Calculated properties

Formula & Symmetry & Theory & Birefringence & Optical index n & experiment \\
\hline
orthorhombic YCrO3 & - & HSE06, on the structure from r2SCAN, of the electrons alone, at long wavelengths & 0.034 & 2.144 & - \\
CaLaGa3O7 & P21 & r2SCAN, of the electrons alone, at long wavelengths & 0.012 & 1.858 & - \\
cubic Y2Cr2O7 & #227 & HSE06, on the structure from r2SCAN+U, of the electrons alone, at long wavelengths & 0.004 & 2.433 & - \\
melilite-type Ca2ZnSi2O7 & - & r2SCAN, of the electrons alone, at long wavelengths & 0.010 & 1.697 & refractive index = 1.66 (hardystonite, at 589 nm, along c) \\